DFT results

[r2SCAN] potassium tetrafluoridobromate(III) in I4/mcm: electron mass (in the ab plane) = 1.5 m_e, electron mass (along c) = 1.5 m_e